Simulation summary

r2SCAN+U run on Sr₂LaMoO₆ (space group C2/m, monoclinic) finished: nearest-neighbour Mo–O distance = 1.92 angstrom, nearest-neighbour La–O distance = 2.35 angstrom, nearest-neighbour Sr–O distance = 2.54 angstrom
DFT (r2SCAN) run on Ti₆GaSb (space group Pm3̄, cubic) finished: dNN(Ti–Ti) = 2.52 angstrom, nearest-neighbour Ti–Ga distance = 2.86 angstrom, nearest-neighbour Ti–Sb distance = 2.89 angstrom
DFT (r2SCAN) run on Ru₃Ir₅ (space group I4̄m2, tetragonal) finished: nearest-neighbour Ru–Ir distance = 2.68 angstrom, dNN(Ru–Ru) = 2.68 angstrom, dNN(Ir–Ir) = 2.69 angstrom
DFT (r2SCAN) run on Bi4ZnO9 (space group P2/c) finished: nearest-neighbour Zn–O distance = 1.98 angstrom, nearest-neighbour Bi–O distance = 2.07 angstrom